LaTaN2O in P2_1/m, no. 11, Ge substituting for N (4-fold site), 1/12 substitution by r2SCAN+D3(BJ) => net spin moment of the cell 1 μB, largest spin moment on one atom 0.293 μB
barium hafnium titanium oxide (Ba3HfTi2O9) in P-3m1, no. 164, Ga substituting for Ti, 1/6 substitution by HSE (remark: doubtful) => net spin moment of the cell 0.998 μB
Hf2Sn2S3Se5 in P3m1, no. 156, neutral Hf vacancy (next to 6 Se), 36-atom supercell by rVV10 (remark: doubtful: the cell isn't fully relaxed) => net spin moment of the cell 1.125 μB, largest spin moment on one atom 0.139 μB
magnesium bismuth oxide (MgBi4O8) in P-1, no. 2, F substituting for O (next to 3 Bi), 1/16 substitution by LDA (remark: doubtful: the moment doesn't fit the electron count, so bands are partly filled on this k-mesh) => net spin moment of the cell 0.557 μB, largest spin moment on one atom 0.111 μB
MnBiAsO5 in P-1, Cr substituting for Mn, 1 in 4 by r2SCAN+rVV10 => net spin moment of the cell 1 μB, largest spin moment on one atom 4.329 μB
W2Se3Te in P-6m2, no. 187, neutral W vacancy (site 3 of 3), 36-atom supercell by TM (remark: doubtful: the moment doesn't fit the electron count, so bands are partly filled on this k-mesh) => net spin moment of the cell 1.208 μB, largest spin moment on one atom 0.107 μB
rubidium potassium calcium antimonide (RbKCa2Sb2) in P4mm, no. 99, Sr substituting for Rb, 1/4 substitution by LDA (remark: doubtful) => net spin moment of the cell 0.002 μB, largest spin moment on one atom 0.000 μB
cesium potassium zinc antimonide (Cs2K2ZnSb2) in R-3m, no. 166, Ge substituting for Sb, 1/8 substitution by PBE0 => net spin moment of the cell 1 μB, largest spin moment on one atom 0.251 μB
gadolinium stannate in Fd-3m, no. 227, Si substituting for O (next to 4 Gd), 1/28 substitution by rev-vdW-DF2+U+SOC (remark: doubtful) => net spin moment of the cell 57.63 μB, largest spin moment on one atom 6.873 μB, largest orbital moment on one atom, in size 0.009 μB
manganese fluorotitanate in Fm-3m, no. 225, O substituting for F, 1/24 substitution by r²SCAN => net spin moment of the cell 19 μB, largest spin moment on one atom 4.381 μB
zinc-blende InP in F-43m, neutral In vacancy, 32-atom cell by GGA-PBEsol (remark: doubtful: the moment doesn't fit the electron count, so bands are partly filled on this k-mesh) => net spin moment of the cell 1.889 μB, largest spin moment on one atom 0.183 μB
Cd3Zn5S5Se3 in Pm, no. 6, Bi substituting for Zn (site 3 of 5), 1/10 substitution by LDA (remark: doubtful: the moment doesn't fit the electron count, so bands are partly filled on this k-mesh) => net spin moment of the cell 0.704 μB, largest spin moment on one atom 0.481 μB
Cs2RbK2CuSb2 in R-3m, no. 166, neutral Rb vacancy, 32-atom supercell by LDA (remark: doubtful: the smearing may have much effect on the result) => net spin moment of the cell 0.003 μB, largest spin moment on one atom 0.000 μB
RbCaH2F in P4/mmm, no. 123, Sb substituting for Ca, 1/6 substitution by LDA => net spin moment of the cell 0.999 μB, largest spin moment on one atom 0.216 μB
monoclinic H2CdO2, Ag substituting for Cd, 1/6 substitution by PBEsol+D3 => net spin moment of the cell 1 μB, largest spin moment on one atom 0.444 μB
NiIn2GeO6 in R3, no. 146, neutral Ge on the Ni site, 40-atom supercell by r²SCAN => net spin moment of the cell 6 μB, largest spin moment on one atom 1.678 μB
chalcopyrite silver aluminum ditelluride, Fe substituting for Al, 1/8 substitution by TASK => net spin moment of the cell 4.999 μB, largest spin moment on one atom 3.763 μB
Ga2Al2B3P7 in Cm, neutral P-on-B antisite (site 3 of 3), 42-atom cell by GGA-PBEsol (remark: doubtful: the moment doesn't fit the electron count, so bands are partly filled on this k-mesh) => net spin moment of the cell 0.643 μB, largest spin moment on one atom 0.056 μB
cesium scandium fluoride (CsSc2F7) in Cmmm, no. 65, neutral native F interstitial, 30-atom supercell by WC => net spin moment of the cell 1 μB, largest spin moment on one atom 0.483 μB
R-diniobium pentoxide, P substituting for O (next to 3 Nb), 1/30 substitution by GGA-PBEsol => net spin moment of the cell 1 μB, largest spin moment on one atom 0.476 μB
silicon(IV) sulfide in P2_1/c, no. 14, In substituting for Si, x_In = 12.5% by rVV10 => net spin moment of the cell 1 μB, largest spin moment on one atom 0.218 μB
cerium silicide (Ce5Si3) in I4/mcm, no. 140, Sn substituting for Si (10-fold site), 1/12 substitution by r²SCAN => net spin moment of the cell 23.5 μB, largest spin moment on one atom 1.076 μB
RbLaSiC4N8 in I-4, no. 82, neutral N vacancy (2-fold site), 30-atom supercell by GGA-PBEsol (remark: doubtful: the cell isn't fully relaxed) => net spin moment of the cell 1 μB, largest spin moment on one atom 0.158 μB
barium hafnium oxide (Ba6HfO8) in Fm-3m, no. 225, neutral native Ba interstitial, 30-atom supercell by r²SCAN (remark: doubtful: the moment doesn't fit the electron count, so bands are partly filled on this k-mesh) => net spin moment of the cell 1.555 μB, largest spin moment on one atom 0.133 μB
In6P4AsSb in C2, neutral P vacancy (site 4 of 4), 36-atom cell by GGA-PBEsol (remark: doubtful) => net spin moment of the cell 0.144 μB, largest spin moment on one atom 0.008 μB
cubic tungstia, Sn substituting for W, 1/8 substitution by GGA-PBEsol (remark: doubtful: the moment doesn't fit the electron count, so bands are partly filled on this k-mesh) => net spin moment of the cell 1.189 μB, largest spin moment on one atom 0.041 μB
SrTaNO2 in P4mm, neutral Sr vacancy, 30-atom cell by DD-RSH-CAM (remark: doubtful) => net spin moment of the cell 2 μB
ε-indium(II) selenide, Sr substituting for In (site 2 of 2), 1/16 substitution by r2SCAN+rVV10 => net spin moment of the cell 1 μB, largest spin moment on one atom 0.156 μB
L12 PtNi3 in Pm-3m, Bi substituting for Ni, 1 in 24 by GGA-PBEsol (remark: doubtful) => net spin moment of the cell 15.83 μB
AgP2VS6, neutral P-on-S antisite (site 3 of 3) in a sheet, 20-atom cell by HSE (remark: not the ground state) => net spin moment of the cell 2.999 μB, largest spin moment on one atom 1.620 μB
cadmium carbodiimide in R-3m, no. 166, Fe substituting for Cd, 1/13 substitution by r²SCAN => net spin moment of the cell 4 μB, largest spin moment on one atom 3.567 μB
2H-chromium disulfide in P6_3/mmc, no. 194, Al substituting for Cr, 1/8 substitution by TASK (remark: doubtful: the moment doesn't fit the electron count, so bands are partly filled on this k-mesh) => net spin moment of the cell 13.2 μB, largest spin moment on one atom 2.687 μB